DFT results

Within DFT (LDA), rhombohedral PdPt2Bi2 (space group #166) (+1% biaxial strain in the (0001) plane) is found to have a density of states within about 0.2 eV of the Fermi energy of 0.430 states/eV per atom, an energy difference ΔE with respect to the unstrained lattice of 2.158 meV atom⁻¹ and a mean biaxial stress (tension positive) of 1.665 GPa.
Within HSE12, tetragonal MgAgZn2 (space group #139) is found to have a calculated bandgap of 0.00 eV.
Within DFT (LDA), L11 PtCu (+4.5% biaxial strain in the (11-20) plane) is found to have a density of states within about 0.2 eV of the Fermi energy of 0.468 states/eV per atom and an average electron speed at the Fermi level of 7.122 10⁵ m/s.
rhombohedral SrC6 (space group #166) was studied in r²SCAN+SOC, where its calculated bandgap equals 0.00 eV. In the lab, SrC6 (P63/mmc) shows a band gap of 0 eV (a metal, no gap).
rhombohedral BaBi2S4 (space group #166) was studied in DFT-HSE06, where its calculated direct band gap equals 1.671 eV.
rhombohedral BaLaTe2 (space group #166) (+2% biaxial strain in the (0001) plane) was studied in SOGGA, where its density of states within about 0.2 eV of the Fermi energy equals 0.486 states/eV per atom, its average electron speed at the Fermi level equals 5.470 10⁵ m/s, its energy difference ΔE with respect to the unstrained lattice equals 4.546 meV atom⁻¹ and its mean biaxial stress (tension positive) equals 1.012 GPa.
Within DFT-r2SCAN, orthorhombic Ca2Au (space group #64) (+1% uniaxial strain along [100]) is found to have a calculated bandgap of 0.00 eV.
cubic LuNi4Ga (space group #216) was studied in optB88-vdW, where its ΔEf equals -0.45 eV/atom.
Within DFT (LDA), cubic HfAuIn (space group #216) is found to have a reciprocal of the direction-averaged inverse hole effective mass of 0.537 m_e, a Hill shear modulus of 62.17 GPa, an E_Hill of 163.1 GPa, a C11 of 209.8 GPa and a C12 of 111.9 GPa.
Within DFT-r2SCAN, orthorhombic CdPb2S3 (space group #71) is found to have a reciprocal of the direction-averaged inverse hole effective mass of 0.297 m_e.
Within SevenNet-l3i5 (machine-learned potential), monoclinic RbTlI2O6 (space group #6) (on the lattice of KRbI2O6) (remark: without LO-TO splitting) is found to have a maximum zone-center phonon frequency (no LO-TO splitting) of 751 1/cm.
monoclinic Al2In2AsSb3 (space group #5) was studied in rSCAN (remark: doubtful: it includes the strain energy of another functional's geometry), where its ΔEf equals -0.31 eV/atom.
tetragonal Ga2AlBN4 (space group #111) (+2.25% shear strain between [100] and [001]) was studied in DFT-HSE06, where its calculated direct band gap equals 4.240 eV.
CuPN2 (space group I-42d) (-1.6% biaxial strain in the (110) plane) was studied in DFT-r2SCAN, where its energy difference ΔE with respect to the unstrained lattice equals 6.667 meV atom⁻¹ and its mean biaxial stress (tension positive) equals -7.083 GPa.
Within vdW-DF-C09, trigonal W3TiV2C6 (space group #156) (remark: doubtful: it includes the strain energy of another functional's geometry) is found to have a ΔEf of -0.30 eV/atom.
cubic Ba2AlNbO6 (space group #225) (+1% uniaxial strain along [111]) was studied in HSE06+BSE, where its electron–hole binding energy of the lowest direct excitonic state equals 0.773 eV and its RI at 589 nm (incl. excitons) equals 2.264.